First-principles data

Calculations on ThCdK2S4 in #10 with r2SCAN+D4 yield an electron band mass of 0.78 m₀.

Calculations on Mg4PbSe5 in #44 with r2SCAN yield an electron band mass of 0.71 m₀.

With HSE03, we obtain for HgCd2SSe2 in #156 an electron band mass of 0.07 m₀.

Calculations on Cs3TeO3F3 in R3 with r2SCAN+D4 yield an electron band mass of 0.66 m₀.

With r2SCAN, we obtain for AlGa2P2Sb in #44 an electron band mass of 0.21 m₀.

With LDA, we obtain for Ag2TiS3 in Cc an electron band mass of 1.01 m₀.

With r2SCAN+D3(BJ)-ATM, we obtain for ZnSc2GeN4 in #82 an electron band mass of 1.27 m₀.

With PBEsol, we obtain for GaInSSe2 in #9 an electron band mass of 0.22 m₀.

With GFN1-xTB (tight binding), we obtain for B5N3P2 in #44 an electron band mass of 0.87 m₀.

With rVV10, we obtain for Sn2Ge2Se2STe in Pm an electron band mass of 0.34 m₀.

Calculations on MgZn5S3Se3 in P3m1 with mBJ yield an electron band mass of 0.25 m₀.

Calculations on LiInS2 in Pmn21 with HSE06 yield an electron band mass of 0.30 m₀.

With PBEsol, we obtain for Bi2ZnK4 in #166 an electron band mass of 0.18 m₀.

With PBEsol, we obtain for ScNa3O3 in #221 an electron band mass of 0.40 m₀.

Calculations on Ge2BiInTe5 in #8 with optB88-vdW yield an electron band mass of 0.37 m₀.

Calculations on Zn2Hg2MgTe5 in #119 with r2SCAN yield an electron band mass of 0.08 m₀.